| Crystal | Symmetry | System | Theory | Strain energy per atom [meV atom⁻¹] | ⟨σ∥⟩ (tension positive) [GPa] |
|---|---|---|---|---|---|
| w-BN | P6_3mc, No. 186 | +1% equibiaxial strain in (11-20), other strain components zero | r²SCAN | 3.577 | 10.29 |
| AgSn2 | Fm-3m, No. 225 | +0.8% biaxial strain parallel to (111) | r²SCAN | 0.069 | -0.079 |